With r²SCAN+rVV10, we obtain for a free-standing (001) film of 6 cation layers cut from tetragonal (P42/nmc) ZrO2 (indexed on a 3.6 × 3.6 × 5.2 Å cell, at +3% biaxial strain, bare, held to its symmetry) (remark: not checked against measurements; keeps its phase only while its symmetry is held) a surface excess stress parallel to the cell edge of length 5.24 Å (positive values indicate tension) of 0.56 N/m, a tension-positive surface stress at right angles to the cell's 5.24 Å side of 0.56 N/m and a magnitude of the surface shear stress along the 5.24 Å cell edge of 5.95 N/m.
Calculations on a free-standing (001) film of 6 cation layers cut from antipolar orthorhombic (Pbca) Hf0.5Zr0.5O2 (indexed on a 10.0 × 5.2 × 5.1 Å cell, Hf and Zr in alternate planes, bare) with r²SCAN+rVV10 (remark: not checked against measurements) yield a surface excess stress parallel to the cell edge of length 5.24 Å (positive values indicate tension) of 0.82 N/m, a tension-positive surface stress at right angles to the cell's 5.24 Å side of 1.18 N/m and a magnitude of the surface shear stress along the 5.24 Å cell edge of 0.00 N/m.